Crystal & Space group & System & Functional & Remark & Result \\
\hline
Tl2IrBr5 & P4/mmm & - & PBEsol & - & E$_f$ -0.59 eV per atom \\
Ag4SnTe4 & I-42m & - & PBEsol & - & DOS near E$_F$ (about ±0.2 eV) 0.462 states/eV per atom \\
CsRbHgTe & P4/nmm & - & DD-r2SCANH & - & computed energy band gap 3.00 eV \\
Cs$_2$SrS$_2$O$_8$ & R$\bar{3}$m, #166 & - & LDA & - & electron band mass 0.44 mₑ \\
MnPt2Sb & Fm-3m & - & PBEsol & without LO-TO splitting & ω$_{max}$(Γ) 167 cm⁻¹ \\
V$_2$CrCo$_9$ & P4/mmm, #123 & - & r²SCAN & - & lattice parameter along the a axis 3.464 Å; lattice constant c 10.40 Å; calculated density 9.106 g/cm3; average nearest-neighbor distance 2.434 Å \\
PdCo3 & P63/mmc & spins parallel & r²SCAN & - & DOS near E$_F$ (about ±0.2 eV) 0.543 states/eV per atom; spin polarization around the Fermi energy -53.44 %; largest local magnetic moment (spin contribution) 2.045 Bohr magnetons \\
C$_4$H$_{20}$Cl$_6$Ir$_2$O$_6$ & P$\bar{1}$, #2 & (001) plane strained biaxially by +1.6% & SevenNet-0+D3(BJ) (machine-learned potential) & - & atomic volume 11.2 A^3/atom \\
Hf$_4$AuGeC$_2$ & P$\bar{6}$m2, #187 & (0001) plane strained biaxially by -1.5% & PBEsol & - & atomic volume 15.5 A^3/atom \\
NaRhS2 & P-3m1 & - & HSE06 & - & atomic volume 17.7 A^3/atom \\
Sr$_2$MgI$_6$ & C2/m, #12 & - & r2SCAN+D3(BJ) & - & atomic volume 42.3 A^3/atom \\
C$_{26}$H$_{20}$N$_2$O$_4$Te$_4$ & C2/c, #15 & - & r2SCAN+D3(BJ) & without LO-TO splitting & ω$_{max}$(Γ) 3166 cm⁻¹ \\